At the PBEsol level, TaFeIrNi in Pmmm shows a magnetic moment of 0.40 Bohr magnetons per atom. At the PBEsol level, MnRh2Al4 intermetallic in #123 shows a magnetic moment of 0.00 Bohr magnetons per atom. According to PBEsol, NiPtPd4Au2 in I4/mmm has a magnetic moment of 0.18 Bohr magnetons per atom. At the r2SCAN level, ordered Zr0.5Ti0.5Co in #225 (-2.4% biaxial strain in the (111) plane, other dimensions held) shows a magnetic moment of 0.47 Bohr magnetons per atom.